Simulation summary

With rev-vdW-DF2, we obtain for S$_2$Se$_6$TiZr$_3$ (C2/m) an energy of formation of -1.39 eV per atom.
Calculations on lead thiosilicate (Pb$_2$SiS$_4$) (P2$_1$/m) with MS-B86bl yield an energy of formation of -0.54 eV per atom.
With OFR2, we obtain for AlLaRu (C2/m) (remark: doubtful: it includes the strain energy of another functional's geometry) an energy of formation of -0.47 eV per atom.
With SevenNet-0 (machine-learned potential), we obtain for Ag$_2$Ca$_3$N$_2$Rh$_2$Sr (Fmmm) an energy of formation of -0.46 eV per atom.